Calculated properties

Within PBEsol, the band of the umbrella of GeH3 bonded to Ge (one mode per cell) at the reacting site before the step GeH3* → GeH* + H2(g) (at two bonded surface atoms (Ge-GeH3 and Ge-H)) on H/Si(110) (H-capped everywhere but the reacting site) (1.3 nm² cell) (remark: not checked against measurements; rough, from few k-points) is found to have an absolute IR intensity A per cell (E ∥ surface, both directions summed) of 170 km/mol. The band of the Si-Cl stretch of Cl bonded to Si (mixed with the motion of the slab's own bonds; 4 modes per cell) on Cl-passivated Si0.5Ge0.5(100)-2×1 surface with one Cl atom per dimer atom (1.2 nm² cell) was studied in PBEsol (remark: not checked against measurements; one random arrangement of the alloy; rough, from few k-points), where its absolute IR intensity A per cell (E ∥ surface, both directions summed) equals 73 km/mol. Within rev-vdW-DF2, the band of the rock of NH2 bonded to Si (mixed with the rock of CH3 bonded to Si; one mode per cell) at the reacting site after the step N-H* + SiMe3Cl → N-SiMe3* + HCl on β-Si3N4(0001) with 6.0 NH2 and 6.0 NH per nm² (1.5 nm² cell) (remark: not checked against measurements; the product may have lower forms) is found to have an IIR per cell (E ⊥ surface) of 5.4 km/mol. The band of the bend of NH bonded to N and two Ru (the higher in wavenumber of 2 such; one mode per cell) at the reacting site after the step N2H4 → NHNH2* + H* (N2H4 dissociates at a bond to H) on Ru(0001) with no preadsorbed species (1.0 nm² cell) was studied in PBEsol (remark: not checked against measurements; the product may have lower forms), where its IIR per cell (E ⊥ surface) equals 0.0 km/mol. The band of the Mo-N stretch of NH bonded to Al and Mo (mixed with the Al-N stretch of NH bonded to Al and Mo; bend of NH bonded to Al and Mo; one mode per cell) at the reacting site after the step N-H* + MoO2Cl2 → N-MoO2Cl* + HCl on AlN(10-10) with all Al on-top sites singly occupied by NH2 and all N on-top sites by H (0.9 nm² cell) was studied in r2SCAN+rVV10 (remark: not checked against measurements; the product may have lower forms), where its IIR per cell (E ⊥ surface) equals 53 km/mol. Within r2SCAN+rVV10, the band of the As-H stretch of AsH2 bonded to Ge (2 modes per cell) at the reacting site after the step AsH3(g) → AsH2* + H* (at two bonded surface atoms (bare Ge and bare Ge)) on otherwise H-covered Ge(110) (1.4 nm² cell) (remark: not checked against measurements; this method's intensities are noisy on Si and Ge, and weak ones by twofold or more; the product may have lower forms) is found to have an IIR per cell (E ⊥ surface) of 2.2 km/mol. The band of the antisymmetric C-H stretch of CH3 bonded to N (the highest in wavenumber of 3 such; one mode per cell) at the reacting site after the step O-H* + O-Hf(C5H5)(NMe2)2* → (O)2Hf(C5H5)(NMe2)* + HNMe2 (earlier: HfCp(NMe2)3 binds at O-H and loses NMe2 as HNMe2) on a-SiO2 (4.1 OH/nm²) (1.5 nm² cell) was studied in PBEsol (remark: not checked against measurements; one small patch, and a learned potential made the glass; the product may have lower forms), where its IIR per cell (E ⊥ surface) equals 0.0 km/mol. Within PBEsol, the band of the Si-O stretch of O bonded to two Hf and Si (mixed with the skeletal bend at Si bonded to three C and O; one mode per cell) at the reacting site after the step SiMe3(NMe2) → SiMe3* + NMe2* on (-111)-oriented monoclinic HfO2 with a bare surface (1.3 nm² cell) (remark: not checked against measurements; the product may have lower forms; rough, from few k-points) is found to have an absolute IR intensity A per cell (E ∥ surface, both directions summed) of 42 km/mol. Within r2SCAN+rVV10, the band of the scissor of CH2 bonded to C and S (one mode per cell) at the reacting site after the step EtSH → SEt* + H* (EtSH dissociates at a bond to H) on Cu(111) with no preadsorbed species (0.9 nm² cell) (remark: not checked against measurements; the product may have lower forms) is found to have an IIR per cell (E ⊥ surface) of 0.5 km/mol. Within r2SCAN+rVV10, the band of the Si-H stretch of SiH bonded to three C (4 modes per cell) at the reacting site after the step Si-H* + MoO2Cl2 → Si-MoO2Cl* + HCl on 4H-SiC(0001), with one H on each top Si atom (1.0 nm² cell) (remark: not checked against measurements; the product may have lower forms) is found to have an IIR per cell (E ⊥ surface) of 25 km/mol. Within rev-vdW-DF2, the band of the O-H stretch of OH bonded to two Zr (the higher in wavenumber of 2 such; one mode per cell) at the reacting site after the step O-H* + HfCl4 → O-HfCl3* + HCl on hydroxylated m-ZrO2(-111) (4.5 μ-OH per nm²) (1.3 nm² cell) (remark: not checked against measurements; the product may have lower forms) is found to have an IIR per cell (E ⊥ surface) of 11 km/mol. Within PBEsol, the band of the antisymmetric Mo-O stretch of O bonded to Mo (one mode per cell) at the reacting site after the step O-H* + MoO2Cl2 → O-MoO2Cl* + HCl on hydroxylated MgO(111), with 13.1 bridging OH per nm² (0.9 nm² cell) (remark: not checked against measurements; the product may have lower forms; rough, from few k-points) is found to have an absolute IR intensity A per cell (E ∥ surface, both directions summed) of 260 km/mol. Within PBEsol, the band of the bend of OH bonded to two Al and Hf (the lower in wavenumber of 2 such; 2 modes per cell) at the reacting site before the step O-HfCl3* + H2O → O-HfCl2(OH)* + HCl (earlier: HfCl4 binds at O-H and loses Cl as HCl) on hydroxyl-covered (0001) face of alpha-Al2O3 with 15.3 bridged OH groups/nm² (1.4 nm² cell) (remark: not checked against measurements; less sure, as it couples to atoms that were held) is found to have an IIR per cell (E ⊥ surface) of 2.3 km/mol. Within rev-vdW-DF2, the band of the antisymmetric Ga-O stretch of OH bonded to two Ga (mixed with the skeletal bend at OH bonded to two Ga; Ga-O stretch of OH bonded to Ga; 8 modes per cell) on hydroxyl-terminated beta-Ga2O3(010) with 5.8 terminal and 5.8 bridged OH per nm² (1.4 nm² cell) (remark: not checked against measurements; less sure, as it couples to atoms that were held) is found to have an IIR per cell (E ⊥ surface) of 11 km/mol. The band of the wag of SiH2 bonded to two Si (mixed with the twist of SiH2 bonded to two Si; one mode per cell) at the reacting site after the step Si2H6(g) → Si2H5* + H* (at the two atoms of one dimer (bare Si and bare Si)) on clean Si0.25Ge0.75(001)-2×1 (2.5 nm² cell) was studied in r2SCAN+rVV10 (remark: not checked against measurements; this method's intensities are noisy on Si and Ge, and weak ones by twofold or more; the product may have lower forms), where its IIR per cell (E ⊥ surface) equals 3.1 km/mol.